r2SCAN meta-GGA run on BaLa2CuO5 [No. 140] (remark: has imaginary modes) finished: largest imaginary phonon frequency = -245 cm^-1, highest phonon frequency ω_max = 638 cm^-1
r2SCAN meta-GGA run on BaSn(AsO4)2 [No. 12] (remark: has imaginary modes) finished: largest imaginary phonon frequency = -27 cm^-1, highest phonon frequency ω_max = 950 cm^-1, maximum longitudinal phonon frequency at the Gamma point = 950 cm^-1
r2SCAN meta-GGA run on BaIn4F12 [No. 229] (remark: has imaginary modes) finished: largest imaginary phonon frequency = -207 cm^-1
r2SCAN meta-GGA run on quadruple perovskite AgCu3V4O12 (remark: has imaginary modes) finished: largest imaginary phonon frequency = -132 cm^-1